According to SevenNet-0 (machine-learned potential), a neutral Ca-on-Ba antisite in Ba3CaH8 (space group Pm-3m) (48-atom cell, from the pure elements) has a defect formation energy of 0.18 eV. According to revPBE, Sc2In4AlGaN8 (space group Amm2) (remark: doubtful: it includes the strain energy of another functional's geometry) has an energy of mixing from ScIn2GaN4 and ScIn2AlN4 in the Cmmm structure of -1.106 meV/atom. At the DFT-PBEsol level, the (110) surface of zinc-blende CuCl (space group F-43m) (9.4 Å film) shows a surface energy of 0.01 J/m2. According to DFT (LDA), HfO8Si2Ti (space group No. 1) (remark: doubtful: it includes the strain energy of another functional's geometry) has an energy of mixing from TiSiO4 and HfSiO4 in the C2 structure of -1.628 meV/atom. According to GLLB-SC, a nanosheet of MoO6W (space group No. 6) (number of layers: 2) has a calculated smallest direct gap of 2.732 eV. According to WC, AlBi2GaO6 (space group No. 146) (remark: doubtful: it includes the strain energy of another functional's geometry) has an energy of formation of -1.88 eV/atom. According to r2SCAN+D3(BJ), the (0001) surface of quartz-type germanium oxide (7.6-Å-thick slab) has an ionization energy of 8.64 eV. At the WC level, the (110) surface of diamond cubic Si (space group Fd-3m) (9.6 Å film, hydrogen-capped) shows an ionization energy of 4.68 eV. According to revPBE, the Sn_In defect (next to 4 P) in BiGa2In2P3 (space group No. 8) (with 12.5% tin) has a density of states within about 0.4 eV of the Fermi level of 0.154 states/eV per atom. According to DFT-PBEsol, the Al_Si defect (next to 2 Si, 4 Ti and 2 Zr) in Si8Ti3Zr (space group No. 38) (1 out of 24) has a substitution energy of 0.41 eV. At the PBEsol+D3 level, the v_In⁰ defect (site 1 of 2) in Al2InN3 (space group No. 8) (vs. pure elements, 36 atoms/cell) (remark: doubtful: it includes the strain energy of another functional's geometry) shows a defect formation energy of 6.32 eV. According to DFT-r2SCAN, the (100) surface of NbWSi4 (space group Cmmm) (6.9 Å film) has a density of states within about 0.2 eV of the Fermi level of 0.770 states/eV per atom. At the PET-MAD-S 1.6+D3(BJ) (machine-learned potential) level, the (0001) surface of Sc2O3 (space group P-3m1) (5.5 Å film) shows a surface energy of 0.88 J/m2. According to LAK, Ag substituting for Mg (site 1 of 4) in LiMg7 (space group P-6m2) (1 in 28) (remark: doubtful: it includes the strain energy of another functional's geometry) has a substitution energy of -0.10 eV. According to DFT-r2SCAN, HfGeSnSiO8 (space group I-4m2) has a density of 6.540 g/cm³, a mean distance to the nearest neighbour of 1.772 Å, a lattice constant a of 6.341 Å, a lattice constant c of 6.643 Å, a mean distance from Si to its 4 nearest neighbours of 1.624 Å and a mean distance from Sn to its 4 nearest neighbours of 1.945 Å. According to DFT-PBEsol, Mn2NbO7V (space group No. 8) has a volume of 13.0 Å³/atom.